Simulation summary

compound; symmetry; method; mean density of states in a window of roughly ±0.4 eV centred on EF [states/eV per atom]
iridium dioxide; P4_2/mnm; DFT (PBEsol); 0.467